Simulation summary

We ran PET-OMAD-S (machine-learned potential) on NaCuS (space group P6$_{3}$/mmc, no. 194) and found that its shear modulus (Hill average) is 24.33 GPa, its Young's modulus (Hill average) is 62.40 GPa, its elastic constant C11 is 137.9 GPa, its elastic constant C12 is 67.49 GPa, its elastic constant C13 is 20.59 GPa and its elastic constant C33 is 40.10 GPa.
When BaO4IBr (space group Aea2) is calculated with SevenNet-l3i5 (machine-learned potential) (remark: doubtful: the cell is unstable against strain in DFT), the shear modulus (Hill average) is 8.84 GPa, the Young's modulus (Hill average) is 22.91 GPa, the Poisson's ratio (Hill average) is 0.296, the longitudinal speed of sound in a polycrystal is 2.700 km/s, the transverse speed of sound in a polycrystal is 1.454 km/s and the elastic Debye temperature is 169.6 K.